Calculated properties

zinc-blende CSi, Fe substitutional on Si, neutral charge state; PBEsol (partly with r2SCAN force constants) + T-matrix (remark: not checked against measurements; from a small supercell, whose images affect the defect strongly); resonant phonon-scattering frequency: 6.4 THz
wurtzite GaN, Au substitutional on Ga, charge state +1, 3 unpaired electrons; HSE06 (partly with r2SCAN force constants) + T-matrix (remark: not checked against measurements; the defect's scattering is probably a little low; a weak resonance can come from the cell's size; leaves out scattering by the defect's spin or reorientation; from a small supercell, whose images affect the defect strongly); resonant phonon-scattering frequency: 2.4 THz
B3 AlP, B substitutional on Al, neutral charge state; r2SCAN + T-matrix (remark: not checked against measurements); resonant phonon-scattering frequency: 6.6 THz
C in Fd-3m, Sc on C's site, charge +1; PBEsol (partly with r2SCAN force constants) + T-matrix (remark: not checked against measurements; rough, as its electronic state depends on the k-points; rough, as it relaxed to another structure than r2SCAN's; that move may be an artifact of one k-point; rough, as its distortion may be an artifact of one k-point); resonant phonon-scattering frequency: 5.4 THz
cubic BN, Fe interstitial, q = +2; HSE06 (partly with r2SCAN force constants) + T-matrix (remark: not checked against measurements; the defect's scattering is probably a little low; a weak resonance can come from the cell's size; from a small supercell, whose images affect the defect strongly; rough, as a distortion around the defect is nearly unstable); resonant phonon-scattering frequency: 3.3 THz
c-AsB, Sb substitutional on B, +1 charge state with 1 unpaired e⁻; PBEsol (partly with r2SCAN force constants) + T-matrix (remark: not checked against measurements; leaves out scattering by the defect's spin or reorientation; from a small supercell, whose images affect the defect strongly); resonant phonon-scattering frequency: 1.8 THz
ZB AsGa, Ba substitutional on Ga, charge state -1, Ba relaxed off-center; HSE06 (partly with r2SCAN force constants) + T-matrix (remark: not checked against measurements; the defect's scattering is probably a little low; a weak resonance can come from the cell's size; from a small supercell, whose images affect the defect strongly; rough, as an atom is too loosely held to be harmonic); resonant phonon-scattering frequency: 0.66 THz
β-N4Si3, Sc substitutional on Si, q = -1; r2SCAN + T-matrix (remark: not checked against measurements; the defect's scattering is probably a little low; a weak resonance can come from the cell's size; this method makes the pure crystal's conductivity far too high); resonant phonon-scattering frequency: 4.8 THz
B1 MgO, Ti substitutional on Mg, q = +2; r2SCAN + T-matrix (remark: not checked against measurements; the defect's scattering is probably a little low; a weak resonance can come from the cell's size); resonant phonon-scattering frequency: 6.4 THz
Ge-I, Si interstitial, neutral charge state; r2SCAN + T-matrix (remark: not checked against measurements); resonant phonon-scattering frequency: 1.4 THz
diamond cubic Si in Fd-3m, substitutional Ti dopant, neutral charge state; PBEsol (partly with r2SCAN force constants) + T-matrix (remark: not checked against measurements; from a small supercell, whose images affect the defect strongly); resonant phonon-scattering frequency: 2.2 THz
zinc-blende GeSi in F-43m, Ta substitutional on Ge, ordered structure, charge state -1, 2 unpaired electrons; r2SCAN + T-matrix (remark: not checked against measurements; leaves out scattering by the defect's spin or reorientation; the real, disordered material conducts heat much less well); resonant phonon-scattering frequency: 2.1 THz